We ran SevenNet-l3i5 (machine-learned potential) on the (100) face of Fe2As (#129) (8.9 Å film) and found that its γ_surf is 1.05 J m⁻².
We ran DFT-PBE on the (110) face of D1a MoNi4 (12.2 Å film) and found that its γ_surf is 2.51 J m⁻².
We ran vdW-DF-C09 on the (001) surface of rock-salt TiN (Fm-3m) (14.7 Å film) (remark: doubtful: it includes the strain energy of another functional's geometry) and found that its γ_surf is 1.86 J m⁻².
When the (100) face of NbMoAs4 (#12) (8.4 Å film) is calculated with DFT-PBEsol (remark: doubtful: it includes the strain energy of another functional's geometry), the γ_surf is 0.64 J m⁻².
We ran DFT-PBE on the (100) surface of Ti2Ni2GeSi (Pmn21) (3.7 Å film) and found that its γ_surf is 1.96 J m⁻².
When the (10-10) face of NiAs-type SnCu (3.6 Å film) is calculated with DFT (LDA), the γ_surf is 1.08 J m⁻².
We ran MS2 on the (110) face of 3C-GaP (17.3 Å film) (remark: doubtful: it includes the strain energy of another functional's geometry) and found that its γ_surf is 0.89 J m⁻². Measurements on it find a surface energy of 1.9 J/m² (zinc-blende, (110) face).
When the (100) face of WGeSi (#107) (6.6 Å film) is calculated with revPBE (remark: doubtful: it includes the strain energy of another functional's geometry), the γ_surf is 2.15 J m⁻².
When the (111) surface of Au (Fm-3m) (16.5 Å film) is calculated with PET-MAD-S 1.6 (machine-learned potential), the γ_surf is 0.83 J m⁻². In the lab, Au (Fm-3m) shows a mean surface energy of 1.41 J/m² (at melting point, in vacuum, zero creep).
We ran DFT-PBE on the (11-20) face of ZnSiP2 (#156) (7.6 Å film) and found that its γ_surf is 0.45 J m⁻².
When the (11-20) face of α-Zr (6.5 Å film) is calculated with DFT-PBEsol (remark: doubtful: it includes the strain energy of another functional's geometry), the γ_surf is 1.97 J m⁻². In the lab, Zr (α (hcp), P63/mmc) shows a mean surface energy of 1.9 J/m².
We ran RPBE on the (001) face of GeO2 (#141) (11.4 Å film) (remark: doubtful: it includes the strain energy of another functional's geometry) and found that its γ_surf is 1.40 J m⁻².